{"formula": "(101) surface of α-cristobalite SiO2 with 4.9 Q³ silanols per nm²", "case": "reaction O-AlMe2* + MeNH2 → O-AlMe(NHMe)* + CH4 (co-reactant's ligand exchange; following O-H* + AlMe3 → O-AlMe2* + CH4; the grafted Al is bonded to one O and one OH of the surface), A_cell = 1.63 nm²", "xc": "HSE06-D3(BJ)//r2SCAN+rVV10", "remark": "r2SCAN+rVV10 missed its lab check on barriers", "energy barrier relative to the adsorbed reactants [eV]": 0.99, "transition-state energy relative to the separated reactants [eV]": -0.20, "reverse barrier from the adsorbed products [eV]": 0.34}